Computed values

HSE06 run on O vacancy with 2 N in place of 2 O beside it near the interface of amorphous SiO2 on amorphous InGaZnO4, 0.3 Å into the a-SiO2 from interface 1 (remark: one site in one model; involves a charge at which two N have bonded as N2 or its anion; the defect moves or rebonds away from this site) finished: net spin magnetic moment in charge state +3 = 1 μB, peak single-atom spin from Hirshfeld population analysis, on N, in the +3 charge state = 0.56 μB
HSE06 run on Ga on Sn's site in free-standing monolayer SnSe (puckered) (remark: such sites, shapes and spins missed their lab check) finished: N_↑ − N_↓ (q = -1) = 0.0 μB, shortest Ga–Se interatomic distance at charge -1 = 2.77 angstrom, Bader partial charge on the Ga atom, cell charge -1 = 0.55 e
HSE06 run on an O vacancy near the interface of orthorhombic HfO2(100) on amorphous SiO2, 3.0 Å into the amorphous SiO2 from interface 1, at a site bonded to 2 Si (remark: one site in one model) finished: net spin magnetic moment in charge state 0 = 0.00 μB, minimum Si–Si distance across the vacancy (q = 0) = 2.38 angstrom
HSE06 run on O vacancy decorated with 2 H atoms in the interfacial region of Al2SiO5 on GaN(0001), amorphous Al2SiO5 on GaN(0001) (Ga face), interface no. 1, 0.8 Å from the interface into the Al2SiO5 (remark: one site in one model; the passivant doesn't stay bonded at the defect; its depth differs with its charge) finished: net spin magnetic moment in charge state +3 = 1 μB, peak single-atom spin from Hirshfeld population analysis, on Ga, in the +3 charge state = 0.49 μB
HSE06 run on Al-site Zr near the a-ZrO2/a-Al2O3 interface, at a depth of 5.0 Å in amorphous Al2O3 from interface 1, 5-fold coordinated by O (remark: one site in one model) finished: net spin magnetic moment in charge state +1 = 0.00 μB, shortest bond length of the Zr atom, to O, charge state +1 = 1.911 angstrom, IAO partial charge on Zr (charge state +1) = 1.73 e
HSE06 run on an O vacancy with added 2 F near the interface of SiO2 on Si(001) (model 3), 0.3 Å into the Si from interface 1 (remark: one site in one model) finished: net spin magnetic moment in charge state +2 = 0.00 μB
HSE06 run on Si vacancy near the SiO2/Si0.75Ge0.25(110) interface (Si0.75Ge0.25 strained to Si), 6.7 Å into Si0.75Ge0.25 from interface no. 1, site having 2 Ge and 2 Si atoms as bonding partners (remark: one site in one model) finished: net spin magnetic moment in charge state 0 = 0.00 μB, shortest interatomic distance across the vacant site, Si-Ge, for charge state q = 0 = 2.92 angstrom
HSE06 run on O vacancy near the o-Hf0.5Zr0.5O2(100)/a-Al2O3 interface, at a depth of 0.7 Å in amorphous Al2O3 from interface 1, with 2 Al and 1 Hf nearest neighbors (remark: one site in one model) finished: net spin magnetic moment in charge state 0 = 0.00 μB, shortest interatomic distance across the vacant site, Al-Hf, for charge state q = 0 = 2.79 angstrom
HSE06 run on missing O atom near the SiO2-on-4H-SiC interface on the polar faces (model 3), interface 2, 4H-SiC (000-1) (C face)/amorphous SiO2, d = 5.2 Å into the SiO2, site bonded to 2 Si atoms (remark: one site in one model) finished: net spin magnetic moment in charge state +1 = 1 μB, minimum Si–Si distance across the vacancy (q = +1) = 5.37 angstrom, peak single-atom spin from Hirshfeld population analysis, on Si, in the +1 charge state = 0.70 μB
HSE06 run on an O vacancy with added 2 H near the interface of amorphous La2O3 on amorphous SiO2, 0.5 Å into the amorphous La2O3 from interface 1 (remark: one site in one model; the passivant doesn't stay bonded at the defect) finished: net spin magnetic moment in charge state +4 = 0.00 μB
HSE06 run on Mo replacing one W atom in an isolated Janus WSSe monolayer of 2H type (remark: such sites, shapes and spins missed their lab check) finished: N_↑ − N_↓ (q = -1) = 1 μB, shortest Mo–S interatomic distance at charge -1 = 2.38 angstrom, Bader partial charge on the Mo atom, cell charge -1 = 1.16 e
HSE06 run on Ga vacancy with added H near the interface of SiO2 on the polar faces of GaN, Ga-face GaN(0001)/SiO2, interface no. 1, 3.3 Å on the GaN side (remark: one site in one model; the defect moves or rebonds away from this site) finished: net spin magnetic moment in charge state +2 = 0.00 μB, shortest bond length of the H atom, to N, charge state +2 = 1.021 angstrom, IAO partial charge on H (charge state +2) = 0.28 e